CdHgAsBr [Pmma] by r2SCAN+rVV10 => magnetic moment 0.00 μB per atom
ZnAlPS [Pmm2] by r2SCAN => magnetic moment 0.00 μB per atom
BiLaO4 [C2/c] by r2SCAN => magnetic moment 0.00 μB per atom
Zr6N5 [C2/m] by r2SCAN => magnetic moment 0.00 μB per atom
AlMgON [Pca21] by r2SCAN => magnetic moment 0.00 μB per atom
PtS2 [P-3m1] by HSE06+D3 => magnetic moment 0.00 μB per atom
PtSeS [P3m1] by r2SCAN+D4 => magnetic moment 0.00 μB per atom
NiCO3 [R-3c] by B3LYP => magnetic moment 0.00 μB per atom
MnSb2 [I4/mcm] by r2SCAN => magnetic moment 0.00 μB per atom
ZnMgTeSe [P3m1] by r2SCAN => magnetic moment 0.00 μB per atom
Ti2Sc2O7 [C2/c] by r2SCAN+U+rVV10 => magnetic moment 0.00 μB per atom
Cu2Zn3P4O16 [P1] by r2SCAN+U (remark: the magnetic order is undecided) => magnetic moment 0.00 μB per atom
Ag3PSe4 [Pmn21] by r2SCAN => magnetic moment 0.00 μB per atom
BeHg3Se4 [I-42m] by HSEsol => magnetic moment 0.00 μB per atom
ScZrNi2Sn2 [R3m] by r2SCAN => magnetic moment 0.00 μB per atom
ScCuBaS3 [Cmcm] by r2SCAN => magnetic moment 0.00 μB per atom
Hf2Mo2C3 [C2/m] by r2SCAN => magnetic moment 0.00 μB per atom
Mo2AlLiO8 [P-1] by HSE06 => magnetic moment 0.00 μB per atom
Al3MgCa [I-4m2] by r2SCAN => magnetic moment 0.00 μB per atom
SnRbP [P63mc] by r2SCAN+rVV10 => magnetic moment 0.00 μB per atom
BiGaO3 [Pcca] by HSE06+D3 => magnetic moment 0.00 μB per atom
TiLiO2 [I41/amd] by r2SCAN => magnetic moment 0.00 μB per atom
VMg2N3 [Cmc21] by r2SCAN => magnetic moment 0.00 μB per atom
Co2ThB2 [I4/mmm] by r2SCAN => magnetic moment 0.00 μB per atom